First-principles data

| compound | system | functional | remark | result |
|---|---|---|---|---|
| gas-phase reaction ZnMe(OtBu) → ZnMe + OtBu | - | ωB97M-V//PBE0-D3(BJ) | not checked against measurements; unsure, as CCSD(T) disagrees | bond dissociation energy at 298 K (as an enthalpy) 370.8 kJ/mol; free energy change ΔG for the reaction at 298 K, 1 bar 325 kJ/mol; free energy change ΔG for the reaction at 500 K, 1 bar 291 kJ/mol; free energy change ΔG for the reaction at 700 K, 1 bar 257 kJ/mol |
| gallium-doped Hf₀.₅Zr₀.₅O₂, antipolar orthorhombic phase (Pbca), 12.5% of cation sites doped, 3.12% of oxygen sites vacant as compensation | stress-free, one quasi-random Hf14Zr14Ga4O62 cell | PBEsol | not checked against measurements | short lattice constant of the pseudocubic cell 4.994 Å; intermediate pseudocubic lattice parameter 5.044 Å; longest pseudocubic lattice constant 5.191 Å |